Within PBEsol, UV2 in Fd-3m, no. 227 (+4.5% uniaxial deformation along [001], cell otherwise fixed) is found to have a theoretical band gap of 0.00 eV.
Within PET-OMat-S (machine-learned potential), MnFe3Pd3Ni in Pmm2 (at 4 GPa) is found to have a volume of 12.7 Å³ per atom.
niobium(IV) selenide in P6_3/mmc, no. 194 (biaxial ε∥ = -3%, (0001) plane) was studied in LAK, where its theoretical band gap equals 0.00 eV. In the lab, unstrained NbSe2 (trigonal prismatic polymorph) shows a band gap of 0 eV (a metal, no gap).
Ti4Mn3Ru in Pmmm, no. 47 was studied in PBEsol, where its theoretical band gap equals 0.00 eV.
lithium thioantimonate(III) in R-3, no. 148 (biaxial ε∥ = +2%, (0001) plane) was studied in LDA, where its theoretical band gap equals 2.08 eV.
Mg3HfTi2Ag6 in Cmmm (-1% uniaxial strain along [100]) was studied in HSE06, where its net magnetic moment equals 0.27 μB per atom.
Within HSE06@PBE, monoclinic silver antimony disulfide in C2/c, no. 15 (biaxial ε∥ = -2.4%, (100) plane) is found to have a theoretical band gap of 2.09 eV. When unstrained AgSbS2 (miargyrite, C2/c) is measured, the band gap is 1.7 eV.
sodium aurate in Cmcm, no. 63 (under uniaxial strain of +2% in the [010] direction) was studied in PET-OMat-S (machine-learned potential), where its volume equals 16.1 Å³ per atom.
Nb2MnIn in P4/mmm, no. 123 (biaxial ε∥ = -0.5%, (001) plane) was studied in revTPSS, where its theoretical band gap equals 0.00 eV.
MnRu2Ga in R-3m, no. 166 (biaxial ε∥ = -1.5%, (10-10) plane) was studied in HSE06, where its density of states within about 0.4 eV of the Fermi level equals 0.464 states/eV per atom, its largest spin moment on one atom equals 3.628 μB, its energy relative to the unstrained cell equals 8.584 meV/atom and its mean in-plane stress, positive in tension equals -7.137 GPa.
Within PET-OMat-S (machine-learned potential), Hf5Pd2 in I4/mmm, no. 139 is found to have a bulk modulus of 108 GPa.
Re2Sn3Te10 in P-3m1, no. 164 was studied in rev-vdW-DF2, where its volume equals 29.0 Å³ per atom.
HfNi2As2 in I4/mmm, no. 139 was studied in PET-OMat-S (machine-learned potential), where its volume equals 14.9 Å³ per atom.
Ge2Sn3ZnO6 in P4mm, no. 99 was studied in LDA, where its theoretical band gap equals 0.85 eV.
Within r²SCAN-L, LiScPdNi in F-43m, no. 216 (at the lattice parameters of MgScPdNi) is found to have a density of states within about 0.2 eV of the Fermi level of 0.534 states/eV per atom, a mean Fermi velocity of 4.697 10⁵ m/s and a largest spin moment on one atom of 0.013 μB.
Ge6Si5C3 in Cm, no. 8 was studied in r2SCAN, where its formation energy equals 0.32 eV per atom.